## Fe₃Co₂Ni₂ [R3m, No. 160]
MEAM (force field) results
bulk elastic modulus: 195 GPa

## Cs₂Mg₂KTlTe₄ [Cm, No. 8]
PBEsol results
bulk elastic modulus: 12 GPa

## BaMgAl₂ [C2/m, No. 12]
r2SCAN results
bulk elastic modulus: 36 GPa

## Y₃Si [Pnma, No. 62]
SevenNet-l3i5 (machine-learned potential) results
bulk elastic modulus: 57 GPa

## ZrSiP₂ [Pm, No. 6]
PET-OMat-S (machine-learned potential) results
bulk elastic modulus: 107 GPa

## MgHg₂STeSe [Cm, No. 8]
MACE-MPA-0 (machine-learned potential) results
bulk elastic modulus: 34 GPa

## Mg8PdAu2 [Immm]
PBEsol results
bulk elastic modulus: 64 GPa

## Hf₃TaNb₂C₆ [C2/m, No. 12]
PBEsol results
bulk elastic modulus: 290 GPa